r2SCAN meta-GGA predicts that a neutral vacant O site in triclinic Zr7SnO16 (P-1, #2) has a change of the net moment by a vacancy of 0.00 μB.
r2SCAN meta-GGA gives a neutral vacant Co site in orthorhombic WCo2Ru (Cmcm, #63) a change of the net moment by a vacancy of 1.81 μB.